Q: What does DFT-HSE06 give for O_i near the SiO₂/Si-strained Si₀.₅Ge₀.₅(001) interface (2.4 Å into the amorphous SiO2 from interface 1, bonded to 2 Si at charge 0, bonded to 2 Si at charge -2) (remark: one site in one model; one charge is only metastable; includes a wider rearrangement of the stack; the defect moves or rebonds away from this site; not converged with the cell's size; its depth differs with its charge; this method missed its lab check)?
A: The E(0/-2) − EV, with EV of Si₀.₅Ge₀.₅ is -0.73 eV, the trap depth below the Si₀.₅Ge₀.₅ conduction band edge, 0/-2 transition is 1.47 eV, the thermodynamic charge-state transition energy (0/-2) measured from the valence band top of amorphous SiO₂ is 3.62 eV, the (0/-2) charge transition level below the CBM of amorphous SiO₂ is 3.85 eV, the E(-1/-2) − EV, with EV of Si₀.₅Ge₀.₅ is -1.37 eV and the trap depth below the Si₀.₅Ge₀.₅ conduction band edge, -1/-2 transition is 2.11 eV.